Calculated properties

Crystal; Space group; Case; Functional; Remark; Result
silanol-terminated α-quartz SiO2(0001) slab (geminal SiOH: 9.7 nm⁻²); -; "C atom (in C3H10N, which has no bond to the surface; bonded to 3 H and N) of reacted HNEtMe (turned into C3H10N (with H from the slab, with no bond to the surface)), surface coverage 0.70 nm⁻²"; r²SCAN ΔSCF on r²SCAN+rVV10 geometries; "its lab check passed, but had no case like this; other products may be lower"; C 1s core-level binding energy (CLBE, from the surface's pre-adsorption vacuum level, aligned to one measured peak) 292.37 eV
amorphous HfO2 surface with an OH density of 6.7 nm⁻²; -; "reaction O-H* + Hf(NMe2)4 → O-Hf(NMe2)3* + HNMe2 (Hf(NMe2)4 = tetrakis(dimethylamido)hafnium) at a full inhibitor layer of ethanol (bound by EtOH + OH* → C2H5O* + H2O; 5.9 per nm²), 1.19 nm² supercell"; optB88-vdW//r²SCAN+rVV10; "not checked against measurements; a lower path may exist; from a constrained structure, not a true saddle; one patch of a glass that a learned potential made"; "saddle-point energy relative to the isolated reactants 3.20 eV; ΔE‡ (from the adsorbed state) 4.29 eV; ΔE_TS = E_TS(with inhibitor) − E_TS(without inhibitor), best site on each surface 5.22 eV"
gas-phase dissociation Ru(CO)4(NCMe) → Ru(CO)4 + MeCN; -; NCMe: acetonitrile; r²SCAN-D4//ωB97X-D3(BJ); not checked against measurements; energy required to break the bond at T = 0 K 0.94 eV
amorphous In-Ga-Zn-O (In:Ga:Zn = 2:1:2); -; "O atom (bonded to 1 In, 1 Ga and 1 Zn; 1.65 Å from the defect) at interstitial H (charge -1; as a hydroxyl; nearest metals Ga at 2.4 Å, Zn at 2.4 Å, Zn at 2.6 Å, Zn at 2.7 Å and Zn at 2.9 Å)"; HSE06 on r²SCAN geometries; "such values missed their lab check; a learned potential made the glass; metals trap two of the electrons, and in HSE06 such forms are almost never as stable as charge +1; includes a lasting rearrangement of the glass"; ¹⁷O quadrupole coupling C_Q (eQV_zz/h) 4.63 MHz
Mo5Si3; I4/mcm; Si vacancy; PBEsol; the same calculation in r2SCAN missed its lab check on diffusion in compounds; "c-axis migration barrier 0.92 eV; defect formation energy plus migration barrier along the c axis, stoichiometric crystal at 300 °C 2.60 eV"
isolated neutral Zn–Lu atom pair; -; best candidate found for the electronic ground state; scalar-relativistic r²SCAN; -; "energy of the HOMO with the atoms 1.4 Å apart -3.93 eV; energy of the HOMO with the atoms 1.5 Å apart -3.95 eV; energy of the HOMO with the atoms 1.6 Å apart -3.96 eV; energy of the HOMO with the atoms 1.8 Å apart -4.00 eV; energy of the HOMO with the atoms 2 Å apart -3.68 eV; energy of the HOMO with the atoms 2.2 Å apart -3.92 eV"
amorphous InGaZnO4 of low density (4.75 g/cm³); -; "O atom (bonded to 1 In and 2 Zn; 2.60 Å from the defect) at interstitial H (charge -1; as a hydroxyl; nearest metals Zn at 2.4 Å, Zn at 2.4 Å, Zn at 2.5 Å, Zn at 2.5 Å and Ga at 2.6 Å)"; LAK on r²SCAN geometries; "such values missed their lab check; a learned potential made the glass; it may ionize in a larger cell; metals trap two of the electrons, and in HSE06 such forms are almost never as stable as charge +1"; ¹⁷O quadrupole coupling C_Q (eQV_zz/h) 3.44 MHz
H⁻ + RuO⁺ ion-pair channel of gas-phase Ru(O)H under electron impact; -; -; B2GP-PLYP-D3(BJ)//ωB97X-D3(BJ); "not checked against measurements; a ground state's spin is unsure"; thermodynamic energy threshold E_thr at 0 K 10.61 eV
gaseous CoHCl2⁻; -; quartet, anion of: dichlorohydridocobalt; ωB97X-D3(BJ); -; zero point energy (ZPE) 0.194 eV
the gas-phase reaction Al(CH3CH(CH2)CH3)Cl2 → Al(CH3)Cl2 + CH3CHCH2; -; -; PBE0-D3(BJ); not checked against measurements; "ΔH_298K of reaction 90.7 kJ/mol; entropy of reaction at 298 K and 1 bar 173 J/(mol K)"
polar orthorhombic ZrO2 with Ce substituting for 3.12% of the cations; -; zero stress, single Zr31CeO64 SQS, homogeneous polarization switching via the tetragonal phase; r²SCAN+rVV10; -; "average displacement of the anions with respect to the cations 0.567 angstrom; path-averaged effective charge of an anion -1.97 e"
dissociation of adsorbed Si3H8 into adsorbed SiH3SiH2SiH2 and H on the Co/Si-terminated CoSi(100) surface; -; -; harmonic transition-state theory on rev-vdW-DF2; "this method missed its lab check on barriers; it probably has a faster way to split; no saddle was found on the path"; reactive sticking coefficient at 300 °C (log10) 0.0
an isolated pair of neutral Li and Be atoms; -; lowest electronic state found, positive if the Be end is positive; scalar-relativistic r²SCAN; -; "electric dipole moment μ(r = 0.6 Å) -1.16 D; electric dipole moment μ(r = 0.7 Å) -1.41 D; electric dipole moment μ(r = 0.8 Å) -1.62 D; electric dipole moment μ(r = 0.9 Å) -1.78 D; electric dipole moment μ(r = 1 Å) -1.88 D; electric dipole moment μ(r = 1.1 Å) -1.92 D"
4H-SiC; P63mc; interstitial O complexed with substitutional Al on the Si site, 4H polytype, charge -1, Cs symmetry, local vibrational mode: the only one, an asymmetric C-O-Si stretch; r2SCAN; -; "harmonic wavenumber shift Δν on substituting ¹⁸O for ¹⁶O at the defect's oxygen site -45.3 cm⁻¹; change in harmonic vibrational frequency when carbon-13 replaces one carbon-12 atom 1.42 Å from the defect's oxygen -12.1 cm⁻¹"
gas-phase reaction Ag(hfac)(NH3) → Ag(hfac) + NH3; -; hfac: hexafluoroacetylacetonato; PBE0-D3(BJ); not checked against measurements; "bond dissociation enthalpy at 298 K 106.3 kJ/mol; entropy of reaction at 298 K and 1 bar 124 J/(mol K)"
bare Mo(110); -; ordered monolayer of the phosphonic acid C10H6F17O3P (R-PO(OH)2 → RPO3* + H2, R = 1H,1H,2H,2H-perfluorodecyl), 2.86 molecules per nm², 1 per cell; rev-vdW-DF2; "this kind of calculation missed its lab check; such tilts were far too large"; chain tilt with respect to the substrate normal 49 deg
HfZrO4; Pc; vacancy of Zr, polar orthorhombic phase, Hf and Zr in alternate (001) planes, charge -1, spin 1/2, about C1 symmetry, nucleus: Hf with 7 O at 2.02 to 2.39 Å, 2.39 Å from the atom with the most spin; r²SCAN on HSE06 geometries; "the state is in doubt; the isotropic part lacks core polarization"; "¹⁷⁷Hf Fermi contact hyperfine interaction -4.79 MHz; axial part (A∥ − A_iso)/2 of the ¹⁷⁷Hf hyperfine tensor 1.11 MHz"
the reaction Ru(CH2CHCCH2)* → Ru* + CH2CHCCH2* on Ru(10-15); -; -; rev-vdW-DF2; -; "d(Ru–C) at the transition state for the bond being cleaved 2.39 angstrom; magnitude of the TS imaginary frequency with the slab atoms held fixed 116 cm⁻¹; total net Bader charge of the adsorbed species in the TS geometry -0.53 e; ZPE difference between transition state and initial state -0.04 eV"
MeC(NMe)2* + H2O2* → MeC(NMe)(NHMe)* + OOH* on Ir(111); -; HMe-amd: N,N'-dimethylacetamidine, Me-amd: N,N'-dimethylacetamidinate; rev-vdW-DF2; "this method missed its lab check; the top lies below the separated reactants or products"; activation energy relative to the separately adsorbed reactants 0.05 eV
Al(111) with 3.6 Cl per nm² on its terrace; -; etch step *AlCl + *Cl → AlCl2(g) (the Al is an adatom, and takes Cl from the terrace), 1.10 nm² cell; rev-vdW-DF2//r²SCAN+rVV10; "not checked against measurements; other bonds change too; the open-shell product is less sure"; product desorption energy 2.13 eV
BPSG dielectric containing three boron and two phosphorus atoms per 14 silicon atoms (represented by Si28B6P4O75); -; one Kr atom, deepest energy well in a single cell, centered 3.09 Å from the closest atom of the undisturbed matrix, with a closest contact of 3.23 Å between Kr and O; rev-vdW-DF2 on r²SCAN+rVV10 geometries; "not checked against measurements; the glass is a bond-switching model"; incorporation energy E_inc (free-gas reference, negative means bound) -0.18 eV
reaction of the silicon oxynitride model cluster Si(NH2)2(OH)-OSiH3 with HF and H3O⁺ in water to break the Si–O bond; -; 1 M pre-complexed etchant, +3 explicit H2O, associative route, alternative to the lowest route found; ωB97M-V/C-PCM//B3LYP-D4; "this method missed its lab check; rough, as a constrained structure stands in for a saddle"; ΔG‡(25 °C, largest rise from reactants or any earlier minimum) 44.4 kJ/mol
SiMeCl3 adsorbed on bare Rh(111); -; molecular adsorption, coverage 1.01 nm⁻²; rev-vdW-DF2; "the same calculation in r2SCAN+rVV10 missed its lab check; at best metastable, as a reacted form is lower in r2SCAN+rVV10"; adsorption energy, defined as E(adsorbate/surface) − E(surface) − E(free adsorbate) -0.62 eV
Al at the Ru(0001)/Ta-terminated WC-type TaN(0001) coincidence interface; -; solute at the most open of the Ru sites, 1.01 nm² of interface per solute, matching 16:13 surface unit cells, rotated 13.9°, TaN at 2.2% and 2.2% strain; r2SCAN; "not checked against measurements; an idealized interface, with no sites tried inside the TaN"; segregation energy relative to a substitutional site in bulk Ru (negative = favorable segregation) -0.25 eV